Computed values

## undercoordinated Si site (one dangling bond, three bonds to C) occupied by Sb instead of Si near the interface of SiO2 on {0001}-oriented 4H-SiC, Si-face (0001) 4H-SiC under study at interface 1 with SiO2, defect depth 0.8 Å in the 4H-SiC
HSE06 hybrid DFT results
remark: one site in one model; shallow levels aren't counted
equilibrium charge state for E_F = E_VBM of 4H-SiC: 1 e
thermodynamically stable charge state with the Fermi level at the 4H-SiC CBM: 0.00 e